| compound | space group | case | functional | volume per atom [Å³ per atom] |
|---|---|---|---|---|
| ZnN6 | C2 | - | PBEsol | 14.1 |
| trigonal SnSbAsO6 | P312 | - | r2SCAN | 13.4 |
| MgY2Rh2 | Immm | at 1.5 GPa | HSE06 | 20.4 |
| tetragonal TaKN2 | I-42d | - | LAK | 18.7 |